Calculated properties

PET-OMAD-S (machine-learned potential) predicts that La3Rh2In3 [#12] has a lowest zone-center optical phonon frequency (negative if imaginary) of 42.86 cm-1.
DFT (PBEsol) gives the (100) surface of W2Mo8Cr [C2/m] (7.6 Å film) a work function of 4.33 eV.
r2SCAN meta-GGA predicts that ordered Sn0.5Ge0.5Sc2Te4 [#21] has a crystallographic density D_x of 5.468 g/cm^3, a mean NN distance of 2.908 angstrom, a cell length a of 8.441 angstrom, a lattice parameter b of 11.86 angstrom, a unit-cell parameter c of 8.443 angstrom and an average distance d_avg from Ge to the 6 nearest atoms of 2.946 angstrom.
DFT (PBEsol) predicts that TiTa5(001) surface [#11] (slab thickness = 16.0 Å) has a specific surface energy of 2.87 J m⁻².